With GW (G0W0 from r2SCAN), we obtain for antifluorite Li2Te [Fm-3m] a calculated bandgap energy of 4.18 eV.
Calculations on YbFe2P2 [I4/mmm] with HSE06 yield a calculated bandgap energy of 0.00 eV.